Simulation summary

1. La2IrPt (P21/m): r²SCAN imaginary part of the interband dielectric function at 3 eV 16, imaginary part of the interband dielectric function at 5 eV 9.2
2. Na2Zn3ScF12 (R-3m): r²SCAN heat of formation -2.86 eV per atom
3. C10H10CuN4O6 (P21/c): r2SCAN+rVV10 Cu 3d orbital occupancy per atom 9.2, centroid of the occupied Cu 3d PDOS (E_VBM = 0) -2.14 eV, C 2p orbital occupancy per atom 2.3, centroid of the occupied C 2p PDOS (E_VBM = 0) -5.76 eV, O 2p orbital occupancy per atom 4.8, centroid of the occupied O 2p PDOS (E_VBM = 0) -4.08 eV
4. SrCa2F6 (I4/mmm): r²SCAN bulk elastic modulus 84 GPa
5. PdPtCuIn (F-43m): r²SCAN heat of formation -0.41 eV per atom
6. Y2Nb4In3C3 (C2/c): r²SCAN average Bader charge of Y 1.67 e, average Bader charge of Nb 1.22 e, average Bader charge of In -0.80 e, average Bader charge of C -1.94 e
7. Cu6WSiS8 (P63mc): r²SCAN average Bader charge of Cu 0.54 e, average Bader charge of W 1.54 e, average Bader charge of Si 2.60 e, average Bader charge of S -0.93 e
8. YNi4Sn (F-43m): r²SCAN reflectivity at 450 nm 53 %, reflectivity at 550 nm 54 %, reflectivity at 633 nm 50 %, reflectivity at 650 nm 50 %
9. Ta3CoB7 (Cmcm): r²SCAN density of electronic states at ε_F 0.34 per eV per atom
10. TlAlVF6 (Imma): r2SCAN+U V 3d orbital occupancy per atom 3.4, centroid of the occupied V 3d PDOS (E_VBM = 0) -0.72 eV, F 2p orbital occupancy per atom 5.7, centroid of the occupied F 2p PDOS (E_VBM = 0) -6.65 eV
11. SrAuAl4Ge2 (R-3m): r²SCAN principal EFG component V_zz at the Sr site -0.55 ×10²¹ V/m², η of the EFG at Sr 0.00, unsigned quadrupole coupling constant (QCC) of Sr 4.06 MHz, highest zero-field quadrupole resonance frequency of the Sr nuclei 0.677 MHz, principal EFG component V_zz at the Ge site -2.73 ×10²¹ V/m², η of the EFG at Ge 0.00
12. Ru2HfSi (Cmcm): r²SCAN bare Drude plasma energy 3.14 eV, lowest bare plasma energy over all polarisations 2.91 eV, energy of the lowest plasmon mode 22.33 eV, fraction of incident sunlight absorbed by an opaque specimen 49 %, visible light transmittance of a 10 nm film 18 %, hyperbolic window width 0.00 eV
13. Sr2InGa (P21/m): r²SCAN C44 31.2 GPa, C55 16.6 GPa, C66 28.7 GPa, C15 1.5 GPa, C25 -2.1 GPa, C35 4.4 GPa
14. Na4PbGe2S6 (C2): r2SCAN + SOC valence-band spin splitting 2 meV, conduction-band spin splitting 420 meV
15. Sc3Te4 (R3m): r2SCAN+rVV10 real relative permittivity (n² − k²) at 633 nm 11, imaginary part of the relative permittivity at 633 nm 7.0
16. V (Fddd): r²SCAN average Bader volume per V atom 13.4 Å³